vdW-DF-cx gives orthorhombic RuIrCo3(010) (space group Imm2, #44) (3.5 Å film) a workfunction of 4.73 eV.
BEEF-vdW predicts that a (111) film of Fr2WBr6 (about 12 Å thick (on the ordered crystal's own axes), with Cl for the outermost Br) has a workfunction of 3.90 eV.
PBEsol gives monoclinic Sr2In2Al(001) (space group C2/m, #12) (10.5 Å film) a workfunction of 3.00 eV.
LDA gives a sheet of NbSe5 (space group Cmcm) (3 layers) (remark: doubtful) a workfunction of 4.53 eV.